Calculated properties

* Ta₅NbC₄ (space group P4/m, #83), under 6 GPa: PBEsol computed energy band gap 0.0 eV
* ZrNiSi (space group P6̄2m, #189): HSE06 computed energy band gap 0.0 eV
* Sc₄Zn₃CuSn₄ (space group Imm2, #44): HSE06 computed energy band gap 0.0 eV
* KNaNb2O6 (space group Pm), -1.5% biaxial strain in the (001) plane: DD-PBE0 computed energy band gap 3.8 eV
* CaIrPtSi₂ (space group I4̄m2, #119): LDA computed energy band gap 0.0 eV
* ScAlN₂ (space group P4/nmm, #129), under 4.5 GPa: HSE06 computed energy band gap 1.2 eV
* HfZrS2Se2 (space group P1): HSE06+D3(BJ) computed energy band gap 1.1 eV
* MgScIrPb (space group F4̄3m, #216), cell parameters taken from MgScIrSn: MS0 computed energy band gap 0.3 eV